Relaxed structures from a DFT study of interstitial N near the interface of SiO2 on Si3N4

They can include metastable forms and reference structures, such as a clean host or a free molecule. Learned potentials proposed many of the starting structures, and made any amorphous part.

A periodic cell (H11N82O75Si97, charge -2, net moment 1 μB), relaxed in HSE06:
265
Lattice="11.3 0 0 0 11.3 0 0.0291 0.0511 25.4063" pbc="T T T"
O 6.292 10.137 0.153
O 8.967 5.92 0.329
N 1.758 6.426 0.344
Si 6.848 8.612 0.252
Si 3.195 9.72 0.316
O 10.49 10.565 0.323
N 10.705 7.849 0.449
Si 9.614 2.232 0.671
N 4.171 8.366 0.841
O 11.082 2.905 0.852
O 4.973 5.939 0.858
N 1.663 9.242 0.89
Si 1.163 1.999 0.952
Si 6.1 4.807 1.129
N 3.768 11.134 1.098
N 8.308 3.09 1.311
Si 3.471 3.813 1.33
Si 5.502 10.906 1.296
Si 9.985 6.59 1.401
N 6.27 1.033 1.63
O 2.544 2.518 1.619
N 9.266 0.86 1.832
N 5.078 3.511 1.762
N 6.621 7.955 1.846
Si 10.628 11.119 1.876
N 11.18 5.479 2.002
Si 1.505 6.105 1.971
Si 7.781 1.59 2.092
N 0.684 0.884 2.163
N 2.697 4.936 2.342
Si 5.028 8.411 2.394
N 7.114 5.273 2.459
Si 1.303 9.174 2.587
Si 5.525 2.148 2.741
Si 8.042 3.881 2.825
N 5.202 10.053 2.811
N 9.155 7.087 2.906
N 10.987 9.77 2.861
Si 3.749 11.013 2.895
Si 7.402 6.919 2.969
H 10.27 9.061 2.963
N 1.474 7.52 3.081
N 7.083 2.533 3.432
Si 10.985 4.595 3.466
H 3.651 6.868 3.509
N 2.382 10.167 3.521
N 4.312 1.257 3.634
N 0.887 3.404 3.739
N 4.424 7.481 3.718
Si 0.734 1.669 3.805
N 9.499 3.826 3.758
Si 2.387 4.223 3.865
H 9.759 1.822 4.146
N 10.513 1.244 4.479
Si 9.68 6.701 4.546
N 11.185 5.974 4.644
N 6.857 7.365 4.596
N 2.446 5.653 4.736
Si 1.37 6.9 4.737
N 1.986 1.124 4.887
N 3.444 3.509 5.002
Si 3.545 1.845 5.12
N 8.475 5.538 5.147
Si 1.921 10.703 5.124
Si 5.277 7.192 5.185
H 7.46 2.412 5.281
Si 9.065 3.997 5.487
N 0.374 10.406 5.732
Si 10.355 0.32 5.866
Si 7.825 6.843 5.941
N 9.305 7.776 5.855
N 8.131 2.671 6.008
Si 3.339 4.976 5.973
N 4.907 5.641 6.024
N 1.893 7.681 6.217
N 3.12 10.13 6.237
N 8.999 10.672 6.346
H 10.89 4.957 6.41
H 5.609 10.67 6.377
N 5.109 8.264 6.568
N 4.228 1.515 6.678
N 10.219 4.248 6.674
Si 3.395 8.512 6.809
Si 9.367 9.065 6.938
Si 4.346 11.109 6.965
N 10.806 0.831 7.416
N 2.312 5.152 7.375
Si 5.844 5.245 7.439
N 7.04 6.545 7.405
Si 0.416 10.623 7.447
Si 7.55 2.448 7.618
N 6.138 3.52 7.657
Si 1.864 6.779 7.76
N 7.767 9.141 7.789
Si 8.084 10.881 7.837
N 6.875 0.828 7.937
Si 6.38 8.128 7.876
N 10.826 9.258 8.004
Si 4.741 2.526 8.095
N 1.689 0.167 8.215
N 0.657 3.106 8.276
Si 10.323 3.726 8.269
N 3.207 7.677 8.325
Si 0.601 1.453 8.57
N 8.999 2.659 8.591
Si 2.015 4.026 8.634
N 4.294 10.796 8.676
N 4.947 5.524 8.84
N 3.34 3.07 8.887
N 0.636 6.952 8.967
Si 5.724 0.331 9.235
N 8.958 11.17 9.29
Si 4.338 6.993 9.443
Si 0.323 8.606 9.378
N 5.659 8.12 9.468
Si 2.684 10.938 9.491
N 10.279 4.833 9.569
H 5.271 4.944 9.604
N 5.184 1.834 9.684
Si 9.517 1.456 9.761
N 1.768 9.527 9.95
N 1.752 4.808 10.141
H 9.41 4.865 10.079
N 11.209 1.332 10.169
Si 0.294 5.717 10.197
N 6.512 10.612 10.314
Si 3.662 2.256 10.434
N 2.588 0.921 10.671
Si 8.081 11.162 10.749
Si 5.895 9.102 10.861
N 3.893 6.454 11.012
H 8.847 7.08 11.042
N 10.967 8.699 10.956
N 8.486 1.549 11.116
Si 2.973 4.971 11.325
Si 1.228 9.244 11.565
Si 0.856 1.004 11.67
N 3.793 3.487 11.67
N 11.189 6.225 11.813
Si 10.024 7.538 11.796
O 7.051 8.679 11.947
N 4.494 9.099 11.904
Si 3.791 7.567 12.316
N 8.664 10.682 12.299
N 2.074 7.956 12.422
N 1.048 10.681 12.431
Si 8.986 1.06 12.675
O 2.242 5.349 12.725
O 1.401 2.144 12.755
N 10.68 1.186 12.909
O 5.779 4.679 12.857
Si 1.181 6.548 12.907
Si 7.408 9.863 13.048
N 6.066 10.987 13.058
Si 4.593 3.585 13.255
Si 4.629 10.117 13.339
N 9.667 8.125 13.364
O 5.311 2.194 13.645
H 10.239 8.934 13.58
O 3.315 10.971 13.602
N 4.698 6.95 13.723
O 7.923 1.572 13.791
Si 6.09 5.898 13.873
O 7.515 6.717 13.873
Si 6.39 1.077 14.017
Si 1.763 10.655 13.999
Si 0.59 1.926 14.263
O 0.825 6.714 14.478
O 3.756 4.085 14.565
Si 8.454 7.887 14.551
O 1.451 9.23 14.706
N 7.586 9.374 14.683
N 4.883 9.39 14.899
O 1.517 3.039 15.042
N 1.225 0.502 15.074
O 10.495 2.347 15.108
Si 4.519 7.776 15.236
O 6.28 5.08 15.266
O 6.282 0.426 15.502
Si 1.503 7.817 15.468
Si 6.274 10.082 15.656
Si 2.715 3.706 15.832
O 3.044 7.489 15.8
O 9.111 7.666 16.005
O 5.6 7.25 16.341
Si 10.351 2.097 16.69
O 1.808 4.846 16.709
Si 6.317 5.823 16.688
Si 1.252 0.366 16.815
O 10.408 5.598 16.819
O 3.638 2.952 16.909
O 0.739 7.842 16.892
O 8.792 2.041 17.069
O 10.993 0.686 17.156
Si 9.259 6.635 17.246
O 7.789 5.973 17.321
O 6.193 9.879 17.256
O 1.687 10.171 17.311
O 11.112 3.24 17.543
Si 0.349 4.748 17.451
O 2.143 1.322 17.695
O 5.5 4.93 17.701
Si 1.017 8.939 18.067
O 4.394 0.394 18.181
Si 3.625 1.905 18.271
O 6.984 0.737 18.442
Si 5.793 10.97 18.426
Si 8.074 1.889 18.492
O 9.526 7.314 18.715
O 10.904 9.452 18.667
O 7.493 3.354 18.845
O 5.028 2.691 18.892
Si 5.979 3.932 18.882
O 0.391 5.324 18.969
O 1.943 8.279 19.229
Si 9.782 8.694 19.54
O 9.116 1.389 19.635
O 8.355 9.415 19.728
O 2.979 2.139 19.839
O 5.865 10.131 19.851
O 5.97 4.956 20.144
O 3.708 6.525 20.237
Si 2.398 7.435 20.534
Si 0.474 5.126 20.555
O 1.456 3.918 20.828
Si 7.177 9.861 20.761
Si 4.77 5.555 21.013
Si 2.825 3.12 21.067
O 1.161 6.517 21.078
O 10.422 8.709 21.053
Si 8.941 0.951 21.172
O 10.385 4.691 21.335
O 7.638 11.288 21.436
O 3.943 4.246 21.5
O 10.188 11.335 21.637
O 2.848 8.452 21.733
O 6.971 8.688 21.902
O 8.901 2.375 21.965
O 5.537 6.448 22.131
Si 10.745 9.906 22.117
O 1.029 10.191 22.349
Si 9.909 3.566 22.434
O 2.528 2.343 22.477
Si 6.641 7.381 22.84
O 11.195 2.762 22.98
Si 2.135 9.191 22.964
O 7.956 6.483 23.241
Si 1.41 2.905 23.486
O 10.078 9.414 23.507
O 9.169 4.283 23.696
O 1.541 4.57 23.675
O 1.25 8.125 23.813
O 3.654 6.535 24.046
O 3.16 9.828 24.072
Si 8.238 5.381 24.417
N 6.066 7.787 24.416
Si 2.536 5.466 24.58
H 9.462 1.783 24.718
O 1.552 1.919 24.788
O 6.859 4.776 25.059
Si 9.94 9.242 25.095
O 3.393 4.238 25.195
Si 4.677 7.156 25.172
Si 1.059 7.962 25.397
O 8.424 8.872 25.391

A periodic cell (H11N82O75Si97, charge -3), relaxed in HSE06:
265
Lattice="11.3 0 0 0 11.3 0 0.0291 0.0511 25.4063" pbc="T T T"
O 6.301 10.134 0.144
O 8.969 5.93 0.331
N 1.767 6.429 0.341
Si 6.853 8.608 0.252
Si 3.202 9.722 0.309
O 10.494 10.564 0.322
N 10.714 7.849 0.452
Si 9.628 2.238 0.673
N 4.178 8.369 0.838
O 11.095 2.911 0.851
O 4.976 5.94 0.86
N 1.671 9.245 0.884
Si 1.172 1.999 0.953
Si 6.106 4.811 1.134
N 3.78 11.137 1.085
N 8.321 3.095 1.308
Si 3.481 3.814 1.324
Si 5.513 10.909 1.286
Si 9.994 6.591 1.406
N 6.284 1.036 1.615
O 2.558 2.515 1.608
N 9.278 0.864 1.831
N 5.088 3.512 1.756
N 6.628 7.954 1.845
Si 10.638 11.121 1.877
N 11.191 5.481 1.997
Si 1.516 6.109 1.97
Si 7.792 1.595 2.086
N 0.693 0.886 2.161
N 2.705 4.936 2.332
Si 5.038 8.414 2.395
N 7.123 5.274 2.46
Si 1.316 9.178 2.585
Si 5.536 2.148 2.731
Si 8.056 3.883 2.826
N 5.214 10.059 2.799
N 9.166 7.086 2.907
N 10.999 9.771 2.857
Si 3.761 11.018 2.885
Si 7.414 6.921 2.973
H 10.282 9.065 2.974
N 1.49 7.524 3.076
N 7.093 2.534 3.422
Si 11.001 4.597 3.463
H 3.662 6.881 3.522
N 2.396 10.173 3.508
N 4.325 1.26 3.616
N 0.903 3.406 3.73
N 4.442 7.489 3.721
Si 0.748 1.671 3.809
N 9.514 3.831 3.75
Si 2.403 4.226 3.86
H 9.773 1.817 4.168
N 10.534 1.242 4.49
Si 9.7 6.7 4.55
N 11.207 5.977 4.634
N 6.877 7.363 4.594
N 2.467 5.657 4.725
Si 1.392 6.904 4.738
N 2.009 1.128 4.874
N 3.466 3.514 4.986
Si 3.567 1.85 5.112
Si 1.946 10.706 5.123
N 8.5 5.537 5.155
Si 5.297 7.2 5.192
H 7.491 2.411 5.274
Si 9.096 3.995 5.489
N 0.404 10.41 5.732
N 9.326 7.779 5.848
Si 10.388 0.323 5.889
Si 7.848 6.848 5.943
N 8.17 2.662 5.994
Si 3.358 4.978 5.968
N 4.923 5.65 6.019
N 1.919 7.682 6.211
N 3.156 10.13 6.211
H 5.649 10.694 6.247
N 9.034 10.669 6.349
H 10.944 4.932 6.405
N 4.268 1.517 6.647
N 5.138 8.276 6.565
N 10.271 4.222 6.658
Si 3.421 8.52 6.811
Si 9.399 9.065 6.942
Si 4.412 11.104 6.91
N 10.842 0.82 7.439
N 2.322 5.14 7.36
Si 5.869 5.247 7.433
N 7.059 6.552 7.401
Si 0.453 10.615 7.454
Si 7.58 2.441 7.604
N 6.174 3.528 7.612
Si 1.89 6.77 7.755
N 7.797 9.139 7.786
Si 8.121 10.88 7.846
N 6.91 0.818 7.895
Si 6.404 8.137 7.885
N 10.858 9.246 7.991
Si 4.78 2.533 8.067
N 1.725 0.148 8.224
N 0.69 3.074 8.291
Si 10.362 3.702 8.262
N 3.237 7.664 8.312
Si 0.636 1.421 8.626
N 9.024 2.653 8.578
Si 2.046 4.008 8.63
N 4.367 10.761 8.601
N 4.978 5.524 8.835
N 3.389 3.079 8.864
N 0.657 6.943 8.947
Si 5.756 0.329 9.202
N 8.969 11.169 9.306
Si 4.365 6.99 9.445
Si 0.358 8.599 9.37
N 10.298 4.834 9.542
N 5.683 8.12 9.472
Si 2.758 10.92 9.483
N 5.267 1.858 9.627
H 5.276 4.924 9.593
Si 9.513 1.463 9.778
N 1.8 9.51 9.942
N 1.773 4.81 10.122
H 9.452 4.805 10.089
N 11.205 1.324 10.205
Si 0.311 5.713 10.18
N 6.519 10.622 10.309
Si 3.732 2.222 10.407
N 2.79 0.856 10.62
Si 8.08 11.185 10.772
N 10.973 8.693 10.929
Si 5.902 9.117 10.865
N 3.904 6.456 11.005
H 8.852 7.076 11.02
N 8.462 1.565 11.109
Si 2.99 4.962 11.309
N 3.812 3.482 11.642
Si 1.222 9.27 11.556
Si 0.592 1.032 11.847
N 11.196 6.225 11.792
Si 10.028 7.54 11.772
N 4.496 9.101 11.899
O 7.057 8.7 11.952
Si 3.784 7.575 12.306
N 8.651 10.729 12.324
N 2.073 7.969 12.417
N 0.958 10.675 12.434
Si 8.995 1.138 12.702
O 2.249 5.354 12.702
O 1.529 1.965 12.82
O 5.754 4.67 12.872
Si 1.185 6.553 12.889
N 10.592 1.451 12.953
Si 7.401 9.895 13.049
N 6.038 10.996 13.066
Si 4.557 3.575 13.25
N 9.658 8.124 13.342
Si 4.597 10.127 13.335
H 10.208 8.955 13.541
O 3.265 10.939 13.607
O 5.257 2.187 13.669
N 4.681 6.955 13.723
O 7.868 1.62 13.784
Si 6.067 5.898 13.871
O 7.496 6.714 13.864
Si 6.362 1.089 14.018
Si 1.698 10.695 13.994
Si 0.482 1.954 14.241
O 0.818 6.712 14.46
Si 8.441 7.888 14.526
O 3.711 4.084 14.556
O 1.392 9.253 14.703
N 7.576 9.375 14.681
N 4.87 9.398 14.898
O 1.417 3.11 14.992
N 1.158 0.523 15.098
O 10.45 2.352 15.224
Si 4.492 7.789 15.23
O 6.255 5.094 15.273
Si 1.47 7.837 15.444
O 6.272 0.429 15.507
Si 6.263 10.086 15.648
Si 2.645 3.695 15.798
O 3.013 7.514 15.787
O 9.093 7.643 15.984
O 5.559 7.261 16.353
O 1.768 4.826 16.733
Si 6.282 5.839 16.69
Si 1.206 0.356 16.817
Si 10.325 2.078 16.777
O 10.367 5.571 16.843
O 3.571 2.924 16.871
O 0.71 7.834 16.878
O 8.758 2.023 17.135
O 10.962 0.664 17.242
Si 9.227 6.629 17.238
O 7.749 5.988 17.337
O 6.184 9.886 17.256
O 1.669 10.161 17.313
Si 0.315 4.729 17.476
O 11.077 3.227 17.648
O 2.101 1.3 17.718
O 5.465 4.942 17.702
Si 0.994 8.927 18.052
O 4.364 0.385 18.182
Si 3.581 1.896 18.246
Si 5.761 10.959 18.428
O 6.943 0.732 18.509
Si 8.031 1.885 18.541
O 9.492 7.318 18.71
O 10.887 9.443 18.67
O 4.985 2.696 18.849
O 7.449 3.352 18.882
Si 5.937 3.933 18.872
O 0.371 5.35 18.985
O 1.913 8.261 19.225
Si 9.76 8.693 19.534
O 9.079 1.397 19.685
O 8.339 9.426 19.736
O 2.963 2.142 19.837
O 5.835 10.109 19.856
O 5.931 4.948 20.144
O 3.684 6.523 20.247
Si 2.372 7.433 20.533
Si 0.454 5.128 20.564
O 1.433 3.917 20.836
Si 7.152 9.856 20.761
Si 4.744 5.553 21.019
Si 2.805 3.118 21.062
O 1.144 6.514 21.103
O 10.4 8.706 21.053
Si 8.907 0.943 21.211
O 10.366 4.681 21.347
O 3.916 4.247 21.514
O 7.604 11.275 21.464
O 2.832 8.458 21.725
O 10.157 11.327 21.668
O 6.959 8.676 21.9
O 8.878 2.364 22.015
O 5.528 6.438 22.135
Si 10.729 9.896 22.12
Si 9.899 3.558 22.45
O 1.013 10.19 22.35
O 2.516 2.336 22.474
Si 6.635 7.371 22.838
O 11.189 2.756 22.987
Si 2.126 9.194 22.959
O 7.952 6.475 23.238
Si 1.406 2.9 23.488
O 10.075 9.394 23.513
O 9.177 4.284 23.716
O 1.538 4.565 23.683
O 1.25 8.124 23.812
O 3.657 6.535 24.045
O 3.159 9.829 24.064
Si 8.24 5.384 24.424
N 6.07 7.781 24.416
Si 2.539 5.464 24.579
H 9.476 1.785 24.721
O 1.554 1.912 24.787
O 6.861 4.779 25.063
Si 9.945 9.238 25.102
O 3.404 4.237 25.187
Si 4.679 7.155 25.173
Si 1.066 7.964 25.397
O 8.43 8.867 25.399

A periodic cell (H11N82O75Si97, charge +3), relaxed in HSE06:
265
Lattice="11.3 0 0 0 11.3 0 0.0291 0.0511 25.4063" pbc="T T T"
O 6.353 10.118 0.114
Si 6.918 8.6 0.238
N 1.852 6.468 0.328
Si 3.272 9.72 0.291
O 9.018 5.934 0.383
N 10.777 7.862 0.441
O 10.544 10.572 0.351
Si 9.713 2.236 0.702
O 5.027 5.905 0.806
N 4.243 8.357 0.802
O 11.162 2.936 0.946
N 1.733 9.261 0.868
Si 1.227 2.009 1.066
Si 6.168 4.791 1.093
N 3.839 11.134 1.071
N 8.367 3.078 1.269
Si 3.54 3.824 1.315
Si 5.574 10.896 1.258
Si 10.066 6.612 1.407
N 6.335 1.021 1.598
O 2.624 2.536 1.692
N 5.144 3.501 1.723
N 6.681 7.944 1.824
N 9.346 0.874 1.871
Si 1.587 6.128 1.947
Si 10.688 11.115 1.901
N 11.268 5.503 1.981
Si 7.841 1.581 2.059
N 0.746 0.872 2.227
N 2.781 4.965 2.324
N 7.167 5.266 2.433
Si 5.089 8.407 2.356
Si 1.372 9.181 2.565
Si 5.587 2.14 2.699
Si 8.101 3.876 2.773
N 5.27 10.043 2.781
Si 7.461 6.906 2.936
N 9.214 7.089 2.903
N 11.059 9.765 2.884
Si 3.826 11.006 2.857
H 10.348 9.044 2.954
N 1.544 7.531 3.067
N 7.142 2.531 3.393
Si 11.054 4.597 3.417
H 3.709 6.85 3.446
N 2.459 10.168 3.504
N 4.38 1.244 3.613
N 0.951 3.413 3.729
N 9.565 3.831 3.695
N 4.463 7.478 3.677
Si 0.785 1.689 3.822
Si 2.452 4.225 3.821
H 9.777 1.71 4.056
N 10.568 1.285 4.508
Si 9.733 6.682 4.521
N 11.237 5.966 4.626
N 6.902 7.334 4.578
N 2.474 5.636 4.732
Si 1.41 6.89 4.695
N 2.038 1.133 4.899
N 3.521 3.511 4.961
Si 3.601 1.851 5.059
H 7.52 2.43 5.111
N 8.544 5.51 5.143
Si 5.312 7.192 5.128
Si 1.979 10.709 5.074
Si 9.14 3.965 5.403
N 0.452 10.421 5.74
Si 10.42 0.301 5.828
N 9.345 7.748 5.841
N 8.152 2.666 5.895
Si 3.379 4.95 5.935
Si 7.867 6.803 5.907
N 4.907 5.68 6.027
H 5.635 10.701 6.139
N 1.934 7.645 6.207
H 11.02 4.853 6.282
N 3.109 10.122 6.264
N 9.056 10.667 6.284
N 5.136 8.282 6.521
N 10.335 4.166 6.58
N 4.246 1.514 6.654
Si 3.421 8.488 6.769
Si 4.412 11.096 6.83
Si 9.408 9.057 6.864
N 10.863 0.811 7.404
Si 7.516 2.469 7.447
N 2.381 5.076 7.397
Si 5.85 5.257 7.4
N 7.069 6.526 7.382
Si 0.522 10.635 7.441
N 6.111 3.53 7.545
Si 1.92 6.723 7.71
N 7.789 9.139 7.721
Si 8.086 10.857 7.702
N 6.904 0.82 7.807
Si 6.41 8.114 7.774
N 10.868 9.281 7.945
Si 4.737 2.537 8.021
Si 10.323 3.76 8.193
N 3.247 7.637 8.303
N 1.74 0.218 8.39
N 0.637 3.111 8.392
Si 0.6 1.461 8.531
N 8.954 2.718 8.456
N 4.404 10.773 8.548
Si 2.044 3.988 8.67
N 4.973 5.467 8.865
N 0.664 6.921 8.913
N 3.303 2.917 8.964
Si 5.779 0.378 9.097
Si 0.337 8.561 9.245
N 8.914 11.159 9.214
Si 4.373 6.966 9.399
N 5.712 8.071 9.386
Si 2.888 10.815 9.448
N 10.263 4.837 9.53
Si 9.356 1.498 9.556
N 5.357 1.915 9.593
H 5.44 4.965 9.612
H 9.342 5.085 9.858
N 1.821 9.47 9.874
N 11.046 1.3 10.095
Si 0.283 5.72 10.139
N 1.757 4.828 10.16
N 6.46 10.646 10.259
Si 3.894 2.227 10.447
Si 8.014 11.18 10.647
Si 5.826 9.127 10.676
N 10.913 8.718 10.822
N 3.402 0.543 10.909
N 8.339 1.588 10.931
N 3.898 6.544 11.038
H 8.778 7.105 10.968
Si 2.966 5.05 11.317
Si 1.156 9.227 11.4
Si 11.234 0.699 11.599
N 4.308 9.278 11.553
N 3.692 3.472 11.712
Si 9.971 7.573 11.69
N 11.163 6.285 11.765
O 6.79 8.762 11.981
Si 3.697 7.793 12.209
N 0.804 10.715 12.234
Si 4.127 10.882 12.204
N 8.395 10.84 12.325
N 1.992 8.087 12.429
Si 8.689 1.266 12.532
O 2.253 5.476 12.746
N 10.374 1.542 12.784
Si 1.117 6.629 12.878
Si 7.038 10.037 12.957
N 5.692 11.164 12.995
O 5.392 4.848 13.068
N 9.556 8.245 13.237
Si 4.293 3.645 13.35
H 10.099 9.081 13.418
O 3.1 10.897 13.494
O 7.634 1.838 13.61
O 5.04 2.302 13.823
O 7.415 6.824 13.791
N 4.653 7.342 13.762
Si 1.519 10.706 13.793
Si 6.171 1.216 13.934
Si 5.951 6.109 13.899
Si 11.159 1.843 14.256
O 0.872 3.086 14.268
O 0.644 6.859 14.432
Si 8.373 7.988 14.427
O 0.774 0.553 14.6
O 3.29 3.87 14.642
N 7.356 9.481 14.63
O 1.284 9.404 14.687
O 9.988 1.984 15.318
Si 4.256 7.677 15.35
O 6.096 5.419 15.35
Si 1.244 7.98 15.436
O 6.366 0.597 15.464
Si 1.975 3.334 15.461
N 4.162 9.634 15.674
O 2.768 7.49 15.777
O 8.999 7.864 15.908
Si 6.862 10.46 15.899
N 3.935 10.649 15.992
O 2.227 1.907 16.239
O 1.268 4.38 16.5
O 5.343 7.484 16.504
O 10.306 5.847 16.845
Si 6.201 6.081 16.813
Si 10.06 1.94 16.927
O 0.649 8.253 16.89
Si 9.183 6.924 17.249
O 8.614 1.369 17.328
Si 1.587 0.924 17.421
O 11.287 1.029 17.399
O 7.667 6.336 17.393
O 6.441 10.107 17.377
O 1.847 10.587 17.441
O 10.274 3.403 17.514
Si 11.257 4.68 17.454
O 5.386 5.101 17.729
Si 1.123 9.26 18.116
O 4.693 2.749 18.326
O 7.266 3.307 18.576
O 9.585 7.64 18.635
O 4.368 0.119 18.723
O 2.267 1.545 18.734
Si 7.927 1.842 18.725
Si 5.76 3.902 18.744
O 11.037 9.767 18.757
Si 5.863 10.835 18.822
O 0.372 5.058 18.936
O 6.733 0.834 19.003
Si 3.83 1.631 19.125
O 2.053 8.396 19.135
Si 9.932 8.922 19.597
O 9.034 1.577 19.837
O 8.521 9.661 19.817
O 6.024 9.845 20.062
O 5.699 4.632 20.159
O 3.826 6.587 20.177
Si 0.692 4.957 20.525
Si 2.482 7.474 20.454
O 3.937 2.132 20.64
O 1.837 3.82 20.657
O 1.29 6.438 20.862
Si 7.389 9.855 20.983
Si 4.817 5.639 21.079
O 10.591 8.776 21.066
Si 8.975 1.011 21.37
O 10.654 4.531 21.363
Si 3.116 3.257 21.483
O 10.252 0.073 21.639
O 7.675 11.334 21.61
O 2.856 8.47 21.673
O 3.961 4.564 21.935
O 5.803 6.549 21.944
O 7.328 8.675 22.059
O 8.962 2.41 22.165
Si 10.864 9.974 22.174
O 1.142 10.272 22.364
Si 10.075 3.539 22.553
O 2.664 2.442 22.766
Si 6.84 7.348 22.892
O 11.322 2.651 23.028
Si 2.211 9.209 22.958
O 8.106 6.407 23.256
O 10.164 9.465 23.52
Si 1.452 2.918 23.694
O 1.499 4.598 23.734
O 9.41 4.32 23.795
O 1.305 8.145 23.779
O 3.726 6.523 23.997
O 3.261 9.812 24.042
N 6.158 7.742 24.401
Si 8.363 5.347 24.471
Si 2.586 5.485 24.571
H 9.631 1.763 24.751
O 1.585 1.867 24.915
O 6.953 4.748 25.035
Si 4.742 7.141 25.139
Si 10.003 9.257 25.112
O 3.393 4.213 25.173
Si 1.126 7.985 25.375
O 8.489 8.857 25.358
